DFT results

crystal; space group; theory; calculated electronic band gap [eV]
Br4 Tl2 Zn1; P2_1; HSE; 4.15
Bi1 K1 Li2; Pmmn; GGA-PBE; 0.25
Ta1 Te4 Tl3; I-43m; HSE06 with spin-orbit coupling; 1.62
Ir1 Li2 Ni3 O8; C2/m; r2SCAN+U; 0.00
NaCu2VSe4; Cc; HSE; 1.68
calcium bromide; C2/c; r²SCAN; 5.23
christelite (Cu2Zn3(SO4)2(OH)6·4H2O); -; r2SCAN+rVV10; 1.68
Ge1 Li1 N2; Pna2_1; r²SCAN; 0.00